Simulation summary

HSE predicts that a N self-interstitial (Nᵢ) in c-boron nitride (charge 0, spin 1/2, about D2 symmetry, nucleus: B with 4 N at 1.54 to 1.58 Å, 2.5 Å from the atom with the most spin, mean of 4 alike) has a ¹¹B nuclear quadrupole coupling eQV_zz/h of -0.26 MHz, an electric field gradient asymmetry parameter of 0.66 and a net unpaired spin inside the atomic Voronoi polyhedron of 0.000 electrons.